{"formula": "γ-P₃N₅", "xc": "r²SCAN", "vibrational Helmholtz free energy at 50 K [meV per atom]": 121, "vibrational Helmholtz free energy at 100 K [meV per atom]": 121, "vibrational Helmholtz free energy at 200 K [meV per atom]": 118, "vibrational Helmholtz free energy at 298 K [meV per atom]": 112, "vibrational Helmholtz free energy at 600 K [meV per atom]": 67, "vibrational Helmholtz free energy at 1000 K [meV per atom]": -40}
{"formula": "orthorhombic Al₄NiEr", "sg": "Cmcm", "xc": "r²SCAN", "superconducting transition temperature for μ* = 0.10 without 4f moments [K]": 0.30, "superconducting transition temperature for μ* = 0.16 without 4f moments [K]": 0.00}
{"formula": "tetragonal Sc₂La₂BaO₇", "sg": "P4₂/mnm", "xc": "r²SCAN", "rms displacement of O along c at 298 K [angstrom]": 0.090, "u_rms,⊥c(O, 298 K) [angstrom]": 0.090}
{"formula": "tetragonal GaAg₂BS₄", "sg": "I4̄", "xc": "r²SCAN", "fixed-lattice el-ph contribution to dE_g/dT at 300 K [meV/K]": -0.30, "band gap ZPR at fixed lattice parameters [meV]": -94, "phonon-induced band gap shift at 300 K (fixed lattice, including zero-point motion) [meV]": -147}
{"formula": "orthorhombic WInO₄", "sg": "Cmmm", "case": "T = 300 K", "xc": "r2SCAN+U", "percentage ratio of third-order to harmonic forces under classical thermal sampling": 14, "four-phonon percentage of the total scattering rate of heat-carrying phonons": 5, "percentage contribution of tunneling to thermal conductivity": 1}
{"formula": "beta-SnS", "sg": "Cmcm", "case": "electrons", "xc": "r2SCAN with spin–orbit coupling", "remark": "The undoped crystal's own electrons and holes change the coefficient by 10 μV/K or more up to 10¹⁸ per cm³ at 600 K and up to 10¹⁹ at 900 K, and the second set's often at heavier doping and lower temperature too. Those values, of which some even have their sign reversed, hang on the gap, and on giving electrons and holes the same relaxation time. r2SCAN usually makes a gap too narrow. HSE06 gives these bands a gap of 0.55 eV", "thermoelectric power at 900 K and a carrier density of 1e+18 cm⁻³ [μV/K]": 21, "thermoelectric power at 900 K and a carrier density of 1e+19 cm⁻³ [μV/K]": -200, "thermoelectric power at 900 K and a carrier density of 1e+20 cm⁻³ [μV/K]": -152}
{"formula": "orthorhombic GeO", "sg": "Pca2₁", "case": "electrons", "xc": "r2SCAN with spin–orbit coupling", "thermoelectric power at 600 K and a carrier density of 1e+18 cm⁻³ [μV/K]": -724, "thermoelectric power at 600 K and a carrier density of 1e+19 cm⁻³ [μV/K]": -527, "thermoelectric power at 600 K and a carrier density of 1e+20 cm⁻³ [μV/K]": -332, "thermoelectric power at 600 K and a carrier density of 1e+21 cm⁻³ [μV/K]": -159}
{"formula": "tetragonal Mn₃GeC", "sg": "I4/mcm", "xc": "r²SCAN", "one-dimensional r.m.s. amplitude of vibration of manganese atoms at 0 K [angstrom]": 0.040, "one-dimensional r.m.s. amplitude of vibration of germanium atoms at 0 K [angstrom]": 0.039, "one-dimensional r.m.s. amplitude of vibration of carbon atoms at 0 K [angstrom]": 0.054}